## MgCo3O4 [C2/m]
DFT (PBEsol) results
remark: not the ground state
energy of formation: -1.13 eV per atom

## trigonal ordered GaP0.5Sb0.5 [No. 156], (11-20) surface, 4.1-Å-thick slab
DFT-LDA results
ionization potential: 5.48 eV

## tetragonal MnFeO2 [No. 141], (001) surface, 8.9-Å-thick slab
DFT-LDA results
computed band gap: 0.00 eV

## monoclinic CuGaI4 [No. 12], 2D sheet, 2 ML
PET-OMat-S+D3(BJ) (machine-learned potential) results
cleavage energy: 0.30 J/m²

## hexagonal MnVC2 [No. 187], (11-20) surface, 5.4-Å-thick slab
DFT (PBEsol) results
remark: doubtful
computed band gap: 0.00 eV

## InAl3N4 [P3m1], (11-20) surface, 6.4 Å film
DFT (PBEsol) results
surface energy: 1.81 J/m²

## rhombohedral PbSnSeTe [No. 160], selenium-site chlorine, doped with 25% chlorine
LDA (VWN) results
computed widest gap near the Fermi level: 0.269 eV
computed gap between filled and empty levels: 0.000 eV

## trigonal PbAs2O6 [No. 162]
DFT (PBE) results
density: 6.309 g/cm³
mean distance to the nearest neighbour: 1.952 Å
lattice constant a: 4.976 Å
lattice constant c: 5.561 Å
mean distance from As to its 6 nearest neighbours: 1.873 Å
observed: density = 6.42 g/cm³ (288 K, specific gravity 15/15 C, crystalline salt), a = 4.87, c = 5.49 Å (PbSb2O6 type)

## monoclinic CoCu3 [No. 15], (001) surface, 3.5-Å-thick slab
DFT (PBE) results
density of states within about 0.2 eV of the Fermi level: 0.851 states/eV per atom
spin polarisation near the Fermi level: -69.13 %
largest spin moment on one atom: 1.814 μB

## hexagonal TaWTe4 [No. 187], tellurium-site iodine (next to 3 W), doped with 6.25% iodine
optB88-vdW results
remark: doubtful: the cells may differ in a second way, such as a distortion that only some of them made, so their differences needn't come from the stated change
density of states within about 0.4 eV of the Fermi level: 0.486 states/eV per atom

## monoclinic ordered Mg0.4Zn0.6S0.8Se0.2 [No. 8], neutral missing magnesium atom (next to 4 S), 30-atom supercell
DFT (PBEsol) results
mean outward shift of the defect site's first shell of neighbours: -0.113 Å
largest shift of a host atom: 0.146 Å

## trigonal MnFe2 [No. 164], (0001) surface, 7.1-Å-thick slab
DFT (PBEsol) results
remark: doubtful
net moment: 1.11 μB per atom

## monoclinic As2STe2 [No. 8], (010) surface, 5.9-Å-thick slab
DFT (PBEsol) results
surface energy: 0.33 J/m²

## trigonal Cd4Hg2SSe5 [No. 156], selenium-site bismuth (site 2 of 5), on 1 of 15 sublattice sites
DFT (PBE) results
substitution energy: 2.42 eV

## monoclinic CaMgO4 [No. 14]
DFT-LDA results
remark: doubtful
hole mass (harmonic mean over directions): 2.004 m_e

## hexagonal close-packed aluminium
DFT (PBEsol) results
density of states within about 0.4 eV of the Fermi level: 0.391 states/eV per atom

## orthorhombic In2NP [No. 26], (110) surface, 16.6-Å-thick slab
HSE06 hybrid DFT results
computed band gap: 1.03 eV

## TaMo4, (0001) slab, ~14 Å slab cut parallel to the {111} planes of the cubic parent structure
DFT (PBEsol) results
lattice constant a: 4.467 Å
mean distance to the nearest neighbour: 2.621 Å
height between the outermost atoms: 12.16 Å

## K3GaO3 [C2/m], Sr substituting for K (6-fold site), 1 in 12
PET-OMat-S+D3(BJ) (machine-learned potential) results
substitution energy: -0.55 eV

## trigonal ordered HfS0.5SeTe0.5 [No. 156], sulfur-site bromine, +1.2% biaxial strain in the (0001) plane (indexed on the ordered cell), 1 in 4
optB86b-vdW results
density of states within about 0.4 eV of the Fermi level: 0.263 states/eV per atom

## D019 Ni3Sn, (0001) surface, 6.3-Å-thick slab
RPBE results
remark: doubtful
density of states within about 0.2 eV of the Fermi level: 1.044 states/eV per atom

## monoclinic Cd2SnS3 [No. 11]
DFT (PBE) results
computed band gap: 0.16 eV

## tetragonal ordered Sr0.5Ca0.5TiO3 [No. 121], calcium-site bismuth, on 1 of 4 sublattice sites
r2SCAN+D3(BJ) results
remark: doubtful: it includes the strain energy of another functional's geometry
substitution energy: 5.95 eV

## monoclinic ordered MoS0.5SeTe0.5 [No. 11], 2D sheet, 1L
r2SCAN meta-GGA results
mean electron mass: 0.55 electron masses

## monoclinic BiSb3S3Te3 [No. 8], 2D sheet, 2 ML
HSE06@PBE results
remark: doubtful: the step to a band edge, which was taken from another method's bands, may not hold here
electron affinity: 5.38 eV

## As4P3I3 [Cm]
PBE+D4 results
remark: doubtful: the gap is so narrow that the bands may be crossed or inverted
computed smallest direct gap: 0.051 eV

## rock-salt GaN [Fm-3m], (001) surface, 12.7 Å film
r2SCAN meta-GGA results
electron affinity: 4.17 eV
observed: GaN (P63mc): electron affinity = 4.1 eV

## MgZnBr3Cl [P-1]
PBE0 results
remark: doubtful: it includes the strain energy of another functional's geometry
energy of mixing from MgZnCl4 and MgZnBr4 in the C2/m structure: 8.448 meV/atom

## boron nitride (BN), neutral missing nitrogen atom in a sheet, supercell size: 32 atoms, chemical potential limit: N-rich
DFT-LDA results
remark: doubtful: it includes the strain energy of another functional's geometry
defect formation energy: 8.65 eV

## orthorhombic HfWV2O8 [No. 47]
DFT (PBE) results
density of states within about 0.4 eV of the Fermi level: 0.483 states/eV per atom
spin polarisation near the Fermi level: 81.12 %
largest spin moment on one atom: 1.362 μB

## orthorhombic LaCo3Ni2 [No. 65]
MACE-MPA-0 (machine-learned potential) results
energy of formation: -0.10 eV per atom

## ZrGe2Si3O12 [P1]
r2SCAN+D3(BJ)-ATM results
remark: doubtful: it includes the strain energy of another functional's geometry
energy of mixing from GeSiO4 and ZrSiO4 in the P2 structure: 1.313 meV/atom